PET-OMAD-S (machine-learned potential) run on tetragonal PbSnS4 (No. 97) finished: enthalpy of mixing ΔH_mix from the I4/mcm end members PbS2 and SnS2 = 0.630 meV per atom